First-principles data

LAK on r²SCAN geometries gives a Ga atom (bonded to 4 O; 3.75 Å from the defect) at an O vacancy with one H 3.1 Å away (charge -1; as H on metal; the missing O was bonded to 2 Ga and 1 Zn; the metals nearest to the vacant site are In at 1.8 Å, Zn at 2.1 Å, Ga at 2.7 Å, In at 3.0 Å and Ga at 3.1 Å) in amorphous In-Ga-Zn oxide (In:Ga:Zn = 1:1:2) (remark: such values missed their lab check; a learned potential made the glass; it may ionize in a larger cell; metals trap two of the electrons, and in HSE06 such forms are almost never as stable as charge +1; the sign means little, as η is near 1) a ⁷¹Ga QCC (C_Q) of 16.6 MHz.
r²SCAN predicts that a Ga atom (bonded to 5 O; 3.16 Å from the defect) at interstitial H (charge -1; as H on metal; nearest metals Ga at 1.9 Å, In at 1.9 Å, Ga at 3.0 Å, Ga at 3.2 Å and Ga at 3.5 Å) in amorphous indium gallium oxide with an atomic In:Ga ratio of 1:5 (remark: such values missed their lab check; a learned potential made the glass; usually not the lowest form at this charge) has a ⁷¹Ga QCC (C_Q) of 15.0 MHz and a quadrupole asymmetry parameter η of 0.81.
LAK on r²SCAN geometries predicts that a Ga atom (neighbours O at 1.81, 1.86 and 1.86 Å; H at 1.69 Å; nearest metal Ga at 3.01 Å; 1.69 Å from the defect) at an O vacancy holding one H (charge +1; as H on metal; the missing O was bonded to 3 Ga; nearest metals Ga at 1.8 Å, Ga at 1.9 Å, Ga at 2.8 Å, Ga at 3.5 Å and Ga at 3.7 Å) in amorphous gallium zinc oxide with an atomic Ga:Zn ratio of 2:1 (remark: such values missed their lab check; a learned potential made the glass; includes a lasting rearrangement of the glass) has a ⁷¹Ga QCC (C_Q) of -13.3 MHz and a quadrupole asymmetry parameter η of 0.24.
LAK on r²SCAN geometries predicts that a Ga atom (bonded to 5 O; 2.32 Å from the defect) at an O vacancy with two H 3.5 and 4.1 Å away (charge 0; as two H on metals; the missing O was bonded to 1 In and 2 Ga; the metals nearest to the vacant site are Ga at 2.0 Å, In at 2.0 Å, Ga at 2.3 Å, In at 3.0 Å and In at 3.5 Å) in amorphous In-Ga oxide (In:Ga = 1:2) (remark: such values missed their lab check; a learned potential made the glass) has a ⁷¹Ga QCC (C_Q) of -20.6 MHz.
HSE06 on r²SCAN geometries predicts that a Ga atom (bonded to 5 O at 1.88 to 2.18 Å) in amorphous gallium zinc oxide with an atomic Ga:Zn ratio of 1:1 (defect-free quenched configuration #3) (remark: such values missed their lab check; a learned potential made the glass) has a ⁷¹Ga QCC (C_Q) of 31.8 MHz.
r²SCAN gives a Ga atom (with a share of the trapped electrons; neighbours O at 1.88, 1.89 and 1.98 Å; nearest metal Ga at 2.60 Å; 1.68 Å from the defect) at an O vacancy (charge 0; the missing O was bonded to 1 In and 2 Ga; nearest metals Ga at 1.5 Å, Ga at 1.7 Å, In at 2.7 Å, Ga at 3.3 Å and Zn at 3.6 Å) in amorphous In-Ga-Zn oxide (In:Ga:Zn = 3:2:1) (remark: such values missed their lab check; a learned potential made the glass) a ⁷¹Ga QCC (C_Q) of 22.7 MHz and a quadrupole asymmetry parameter η of 0.19.
r²SCAN predicts that a Ga atom (bonded to 4 O; 3.06 Å from the defect) at interstitial H (charge +1; as a hydroxyl; nearest metals Ga at 2.4 Å, Ga at 2.5 Å, Ga at 2.9 Å, Ga at 3.1 Å and Zn at 3.3 Å) in amorphous gallium zinc oxide with an atomic Ga:Zn ratio of 5:1 (remark: such values missed their lab check; a learned potential made the glass) has a ⁷¹Ga QCC (C_Q) of 9.0 MHz and a quadrupole asymmetry parameter η of 0.67.
LAK on r²SCAN geometries predicts that a Ga atom (bonded to 4 O; to 5 O without the defect; 3.69 Å from the defect) at interstitial H (charge -1; as H on metal; nearest metals In at 1.9 Å, In at 2.0 Å, Ga at 3.0 Å, Ga at 3.2 Å and In at 3.4 Å) in In-Ga-Zn oxide (amorphous, 2:3:1 metal atomic ratio) (remark: such values missed their lab check; a learned potential made the glass; the structure isn't a minimum in HSE06; usually not the lowest form at this charge) has a ⁷¹Ga QCC (C_Q) of -17.7 MHz.
r²SCAN gives a Ga atom (bonded to 4 O at 1.81 to 1.94 Å) in In-Ga-Zn oxide (amorphous, 1:2:1 metal atomic ratio) (defect-free quenched configuration #6) (remark: such values missed their lab check; a learned potential made the glass) a ⁷¹Ga QCC (C_Q) of 18.3 MHz and a quadrupole asymmetry parameter η of 0.44.
LAK on r²SCAN geometries gives a Ga atom (bonded to 4 O; 3.60 Å from the defect) at an O vacancy (charge 0; the missing O was bonded to 3 Ga; nearest metals Ga at 1.4 Å, Ga at 1.6 Å, Ga at 2.3 Å, Ga at 3.1 Å and Ga at 3.6 Å) in amorphous Ga2O3 (remark: such values missed their lab check; a learned potential made the glass; the sign means little, as η is near 1) a ⁷¹Ga QCC (C_Q) of 17.4 MHz.
r²SCAN predicts that a Ga atom (with a share of the trapped electrons; neighbours O at 1.88, 1.89 and 1.97 Å; nearest metal Zn at 2.33 Å; 3.94 Å from the defect) at interstitial H (charge -1; as a hydroxyl; nearest metals Zn at 2.4 Å, Ga at 2.5 Å, Zn at 2.6 Å, Ga at 2.6 Å and In at 3.1 Å) in amorphous In-Ga-Zn oxide (In:Ga:Zn = 1:4:1) (remark: such values missed their lab check; a learned potential made the glass; metals trap two of the electrons, and in HSE06 such forms are almost never as stable as charge +1; includes a lasting rearrangement of the glass) has a ⁷¹Ga QCC (C_Q) of -29.4 MHz and a quadrupole asymmetry parameter η of 0.39.
HSE06 on r²SCAN geometries gives a Ga atom (bonded to 4 O; 3.39 Å from the defect) at an O vacancy holding one H (charge +1; as H on metal; the missing O was bonded to 2 Ga and 1 Zn; nearest metals Ga at 1.7 Å, Zn at 2.1 Å, Ga at 2.8 Å, Zn at 2.9 Å and In at 3.4 Å) in In-Ga-Zn oxide (amorphous, 2:1:2 metal atomic ratio) (remark: such values missed their lab check; a learned potential made the glass; includes a lasting rearrangement of the glass) a ⁷¹Ga QCC (C_Q) of -17.2 MHz.
r²SCAN gives a Ga atom (bonded to 4 O at 1.81 to 1.92 Å) in amorphous Ga-Zn oxide (Ga:Zn = 1:2) (defect-free, quenched sample 7) (remark: such values missed their lab check; a learned potential made the glass) a ⁷¹Ga QCC (C_Q) of -17.7 MHz and a quadrupole asymmetry parameter η of 0.53.
HSE06 on r²SCAN geometries gives a Ga atom (with a share of the trapped electrons; neighbours O at 1.88, 1.96, 2.00 and 2.22 Å; nearest metal In at 2.86 Å; 1.57 Å from the defect) at an O vacancy with one H 2.1 Å away (charge -1; as H on metal; the missing O was bonded to 2 In and 1 Ga; the metals nearest to the vacant site are Ga at 1.6 Å, In at 2.0 Å, In at 2.2 Å, In at 3.7 Å and Ga at 3.7 Å) in amorphous indium gallium oxide with an atomic In:Ga ratio of 1:1 (remark: such values missed their lab check; a learned potential made the glass; it may ionize in a larger cell; metals trap two of the electrons, and in HSE06 such forms are almost never as stable as charge +1) a ⁷¹Ga QCC (C_Q) of -20.0 MHz and a quadrupole asymmetry parameter η of 0.71.
r²SCAN predicts that a Ga atom (bonded to 4 O at 1.82 to 1.86 Å) (the highest in coupling of 3 such) in InGaZnO4 (amorphous, quench rate = 3 K/ps) (defect-free quenched configuration #6) (remark: such values missed their lab check; a learned potential made the glass; the sign means little, as η is near 1) has a ⁷¹Ga QCC (C_Q) of 7.1 MHz and a quadrupole asymmetry parameter η of 0.92.
HSE06 on r²SCAN geometries predicts that a Ga atom (bonded to 4 O; 3.91 Å from the defect) at interstitial H (charge -1; as H on metal; nearest metals Zn at 1.8 Å, In at 2.0 Å, Zn at 2.0 Å, Ga at 3.1 Å and Zn at 3.6 Å) in In-Ga-Zn oxide (amorphous, 1:3:2 metal atomic ratio) (remark: such values missed their lab check; a learned potential made the glass; usually not the lowest form at this charge; includes a lasting rearrangement of the glass) has a ⁷¹Ga QCC (C_Q) of 17.5 MHz.
LAK on r²SCAN geometries predicts that a Ga atom (bonded to 4 O; 2.95 Å from the defect) at interstitial H (charge -1; as H on metal; nearest metals Zn at 1.6 Å, Zn at 1.7 Å, Zn at 2.5 Å, Zn at 3.0 Å and Ga at 3.0 Å) in amorphous gallium zinc oxide with an atomic Ga:Zn ratio of 1:5 (remark: such values missed their lab check; a learned potential made the glass; usually not the lowest form at this charge; includes a lasting rearrangement of the glass) has a ⁷¹Ga QCC (C_Q) of 10.1 MHz.
LAK on r²SCAN geometries predicts that a Ga atom (bonded to 4 O; 2.88 Å from the defect) at an O vacancy (charge 0; the missing O was bonded to 3 In and 1 Zn; nearest metals In at 1.8 Å, In at 2.1 Å, Zn at 2.4 Å, In at 2.4 Å and Ga at 2.9 Å) in In-Ga-Zn oxide (amorphous, 3:1:1 metal atomic ratio) (remark: such values missed their lab check; a learned potential made the glass) has a ⁷¹Ga QCC (C_Q) of -13.3 MHz.
r²SCAN predicts that a Ga atom (bonded to 4 O; to 5 O without the defect; 2.19 Å from the defect) at an O vacancy with one H 3.3 Å away (charge -1; as H on metal; the missing O was bonded to 2 Ga and 1 Zn; the metals nearest to the vacant site are Ga at 1.6 Å, In at 2.0 Å, Ga at 2.2 Å, Zn at 3.3 Å and In at 3.7 Å) in In-Ga-Zn oxide (amorphous, 10:1:1 metal atomic ratio) (remark: such values missed their lab check; a learned potential made the glass; it may ionize in a larger cell; metals trap two of the electrons, and in HSE06 such forms are almost never as stable as charge +1; includes a lasting rearrangement of the glass) has a ⁷¹Ga QCC (C_Q) of -26.6 MHz and a quadrupole asymmetry parameter η of 0.10.
r²SCAN predicts that a Ga atom (bonded to 4 O; 3.85 Å from the defect) at an O vacancy (charge +2; the missing O was bonded to 2 In and 1 Ga; nearest metals In at 2.5 Å, Ga at 2.6 Å, In at 2.6 Å, In at 3.2 Å and In at 3.5 Å) in In-Ga-Zn oxide (amorphous, 4:1:1 metal atomic ratio) (remark: such values missed their lab check; a learned potential made the glass) has a ⁷¹Ga QCC (C_Q) of 15.2 MHz and a quadrupole asymmetry parameter η of 0.64.
HSE06 on r²SCAN geometries gives a Ga atom (bonded to 4 O; 3.65 Å from the defect) at interstitial H (charge -1; as H on metal; nearest metals Zn at 1.6 Å, Zn at 1.7 Å, In at 3.1 Å, In at 3.4 Å and Zn at 3.4 Å) in In-Ga-Zn oxide (amorphous, 5:1:6 metal atomic ratio) (remark: such values missed their lab check; a learned potential made the glass; usually not the lowest form at this charge; includes a lasting rearrangement of the glass) a ⁷¹Ga QCC (C_Q) of -9.8 MHz.